{"formula": "gaseous PCl2(NiPr2)", "case": "name: dichloro(diisopropylamino)phosphine", "xc": "PBE0-D3(BJ)//ωB97X-D3(BJ)", "remark": "not checked against measurements", "vertical ionization energy [eV]": 8.64, "adiabatic electron affinity [eV]": 0.86, "anion vertical detachment energy [eV]": 3.20}
{"formula": "gaseous LaCl2(OEt)", "case": "name: dichloro(ethoxo)lanthanum", "xc": "CCSD(T)//ωB97X-D3(BJ)", "remark": "not checked against measurements", "vertical ionization energy [eV]": 10.25, "adiabatic ionization energy [eV]": 9.40, "vertical electron affinity [eV]": 0.98, "adiabatic electron affinity [eV]": 1.07, "anion vertical detachment energy [eV]": 1.20}
{"formula": "gaseous Mo(CO)5(thf)", "case": "name: pentacarbonyl(tetrahydrofuran)molybdenum", "xc": "r²SCAN-D4//ωB97X-D3(BJ)", "remark": "not checked against measurements", "vertical ionization energy [eV]": 7.62, "adiabatic ionization energy [eV]": 7.40, "vertical electron affinity [eV]": 0.59, "adiabatic electron affinity (the anion is in loosely held pieces) [eV]": 1.26, "anion vertical detachment energy (the anion is in loosely held pieces) [eV]": 2.36}
{"formula": "gaseous Mn(NH2)(CO)3", "case": "name: amidotricarbonylmanganese", "xc": "r²SCAN-D4//ωB97X-D3(BJ)", "remark": "not checked against measurements", "vertical ionization energy [eV]": 8.47, "vertical electron affinity [eV]": 1.40}
{"formula": "gaseous Mo(CO)4(py)", "case": "name: tetracarbonyl(pyridine)molybdenum", "xc": "PBE0-D3(BJ)//ωB97X-D3(BJ)", "remark": "not checked against measurements", "vertical ionization energy [eV]": 7.34, "adiabatic ionization energy [eV]": 7.11, "vertical electron affinity [eV]": 1.13, "adiabatic electron affinity [eV]": 1.26, "anion vertical detachment energy [eV]": 1.45}
{"formula": "gaseous SeMePh", "case": "name: methyl(phenyl)selenium", "xc": "PBE0-D3(BJ)//ωB97X-D3(BJ)", "remark": "not checked against measurements", "vertical ionization energy [eV]": 7.64, "adiabatic ionization energy [eV]": 7.56}
{"formula": "gaseous Mo(CO)(PMe3)", "case": "name: carbonyl(trimethylphosphine)molybdenum", "xc": "CCSD(T)//ωB97X-D3(BJ)", "remark": "not checked against measurements", "vertical ionization energy [eV]": 6.13, "vertical electron affinity [eV]": 0.69}